Formula	Symmetry	Functional	Result
tetragonal LaMnCuSi2	I-4m2	r2SCAN	La 5d projected DOS at the Fermi level (states/eV per La atom) 0.51; La 4f projected DOS at the Fermi level (states/eV per La atom) 0.083; Mn 3d projected DOS at the Fermi level (states/eV per Mn atom) 0.60; Cu 3d projected DOS at the Fermi level (states/eV per Cu atom) 0.13; Si 3p projected DOS at the Fermi level (states/eV per Si atom) 0.25
triclinic PbCl3F4	P-1	r2SCAN+rVV10	Pb 6s projected DOS at the Fermi level (states/eV per Pb atom) 0.10; Pb 6p projected DOS at the Fermi level (states/eV per Pb atom) 0.004; Cl 3p projected DOS at the Fermi level (states/eV per Cl atom) 0.43; F 2p projected DOS at the Fermi level (states/eV per F atom) 0.027
orthorhombic Cr5MnRh6	Cmmm	r2SCAN	Cr 3d projected DOS at the Fermi level (states/eV per Cr atom) 0.89; Mn 3d projected DOS at the Fermi level (states/eV per Mn atom) 0.47; Rh 4d projected DOS at the Fermi level (states/eV per Rh atom) 0.70
cubic TbNi4Au	F-43m	r2SCAN	Tb 5d projected DOS at the Fermi level (states/eV per Tb atom) 0.43; Ni 3d projected DOS at the Fermi level (states/eV per Ni atom) 0.96; Au 5d projected DOS at the Fermi level (states/eV per Au atom) 0.081
orthorhombic RhCuAuIn	Pmmm	r2SCAN	Rh 4d projected DOS at the Fermi level (states/eV per Rh atom) 0.35; Cu 3d projected DOS at the Fermi level (states/eV per Cu atom) 0.055; Au 5d projected DOS at the Fermi level (states/eV per Au atom) 0.043; In 5s projected DOS at the Fermi level (states/eV per In atom) 0.059; In 5p projected DOS at the Fermi level (states/eV per In atom) 0.20
orthorhombic Pd14GaGe	Amm2	r2SCAN	Pd 4d projected DOS at the Fermi level (states/eV per Pd atom) 1.06; Ga 4s projected DOS at the Fermi level (states/eV per Ga atom) 0.15; Ga 4p projected DOS at the Fermi level (states/eV per Ga atom) 0.16; Ge 4s projected DOS at the Fermi level (states/eV per Ge atom) 0.12; Ge 4p projected DOS at the Fermi level (states/eV per Ge atom) 0.22
ZrAu3Zn6	P21/m	r2SCAN	Zr 4d projected DOS at the Fermi level (states/eV per Zr atom) 1.25; Au 5d projected DOS at the Fermi level (states/eV per Au atom) 0.064; Zn 3d projected DOS at the Fermi level (states/eV per Zn atom) 0.007
monoclinic Ba2Ca3Si4	C2/m	r2SCAN	Ba 5d projected DOS at the Fermi level (states/eV per Ba atom) 0.30; Ca 3d projected DOS at the Fermi level (states/eV per Ca atom) 0.25; Si 3p projected DOS at the Fermi level (states/eV per Si atom) 0.28
tetragonal HfAgIn2	P4/mmm	r2SCAN	Hf 5d projected DOS at the Fermi level (states/eV per Hf atom) 0.92; Ag 4d projected DOS at the Fermi level (states/eV per Ag atom) 0.053; In 5s projected DOS at the Fermi level (states/eV per In atom) 0.055; In 5p projected DOS at the Fermi level (states/eV per In atom) 0.27
orthorhombic CaNiSn2	Cmcm	r2SCAN	Ca 3d projected DOS at the Fermi level (states/eV per Ca atom) 0.24; Ni 3d projected DOS at the Fermi level (states/eV per Ni atom) 0.35; Sn 5s projected DOS at the Fermi level (states/eV per Sn atom) 0.061; Sn 5p projected DOS at the Fermi level (states/eV per Sn atom) 0.26
Y8BiAs3Te4	R-3m	r2SCAN+rVV10	Te 5p projected DOS at the Fermi level (states/eV per Te atom) 0.081
tetragonal ordered CaZn2Ga0.5Al1.5	P-4m2	r2SCAN	Ca 3d projected DOS at the Fermi level (states/eV per Ca atom) 0.36; Zn 3d projected DOS at the Fermi level (states/eV per Zn atom) 0.013; Ga 4s projected DOS at the Fermi level (states/eV per Ga atom) 0.045; Ga 4p projected DOS at the Fermi level (states/eV per Ga atom) 0.36; Al 3p projected DOS at the Fermi level (states/eV per Al atom) 0.52
tetragonal La4Ni3Al16	P4/mmm	r2SCAN	La 5d projected DOS at the Fermi level (states/eV per La atom) 0.39; La 4f projected DOS at the Fermi level (states/eV per La atom) 0.082; Ni 3d projected DOS at the Fermi level (states/eV per Ni atom) 0.27; Al 3p projected DOS at the Fermi level (states/eV per Al atom) 0.16
Y7Pt2Se2	Imm2	r2SCAN	Y 4d projected DOS at the Fermi level (states/eV per Y atom) 0.91; Pt 5d projected DOS at the Fermi level (states/eV per Pt atom) 0.14; Se 4p projected DOS at the Fermi level (states/eV per Se atom) 0.048
rhombohedral Hf2ZnC	R-3m	r2SCAN	Hf 5d projected DOS at the Fermi level (states/eV per Hf atom) 0.58; Zn 3d projected DOS at the Fermi level (states/eV per Zn atom) 0.008; C 2p projected DOS at the Fermi level (states/eV per C atom) 0.13
Pa8HfS17	C2/m	r2SCAN	Pa 6d projected DOS at the Fermi level (states/eV per Pa atom) 0.15; Pa 5f projected DOS at the Fermi level (states/eV per Pa atom) 1.50; Hf 5d projected DOS at the Fermi level (states/eV per Hf atom) 0.24; S 3p projected DOS at the Fermi level (states/eV per S atom) 0.031
tetragonal Ni2ZnAl	P4/mmm	r2SCAN	Ni 3d projected DOS at the Fermi level (states/eV per Ni atom) 0.59; Zn 3d projected DOS at the Fermi level (states/eV per Zn atom) 0.011; Al 3p projected DOS at the Fermi level (states/eV per Al atom) 0.27
cubic MgNiPtIn	F-43m	r2SCAN	Ni 3d projected DOS at the Fermi level (states/eV per Ni atom) 0.81; Pt 5d projected DOS at the Fermi level (states/eV per Pt atom) 0.31; In 5s projected DOS at the Fermi level (states/eV per In atom) 0.074; In 5p projected DOS at the Fermi level (states/eV per In atom) 0.43
cubic Ba3Pd4In4	I-43m	r2SCAN	Ba 5d projected DOS at the Fermi level (states/eV per Ba atom) 0.46; Pd 4d projected DOS at the Fermi level (states/eV per Pd atom) 0.17; In 5s projected DOS at the Fermi level (states/eV per In atom) 0.057; In 5p projected DOS at the Fermi level (states/eV per In atom) 0.68
tetragonal Ba5Pd2Ag	I4/mcm	r2SCAN	Ba 5d projected DOS at the Fermi level (states/eV per Ba atom) 0.76; Pd 4d projected DOS at the Fermi level (states/eV per Pd atom) 0.093; Ag 4d projected DOS at the Fermi level (states/eV per Ag atom) 0.029
tetragonal ordered Hf0.5Ti0.5Zn3	P4/mmm	r2SCAN	Hf 5d projected DOS at the Fermi level (states/eV per Hf atom) 1.53; Ti 3d projected DOS at the Fermi level (states/eV per Ti atom) 1.72; Zn 3d projected DOS at the Fermi level (states/eV per Zn atom) 0.015
Ru5Si3	Cm	r2SCAN	Ru 4d projected DOS at the Fermi level (states/eV per Ru atom) 0.80; Si 3p projected DOS at the Fermi level (states/eV per Si atom) 0.10
ScMgZnSn	Pmmm	r2SCAN	Sc 3d projected DOS at the Fermi level (states/eV per Sc atom) 0.73; Zn 3d projected DOS at the Fermi level (states/eV per Zn atom) 0.006; Sn 5s projected DOS at the Fermi level (states/eV per Sn atom) 0.009; Sn 5p projected DOS at the Fermi level (states/eV per Sn atom) 0.14
monoclinic Bi2MgCoO6	P21/c	r2SCAN+U	Bi 6s projected DOS at the Fermi level (states/eV per Bi atom) 0.28; Bi 6p projected DOS at the Fermi level (states/eV per Bi atom) 0.025; Co 3d projected DOS at the Fermi level (states/eV per Co atom) 0.40; O 2p projected DOS at the Fermi level (states/eV per O atom) 0.38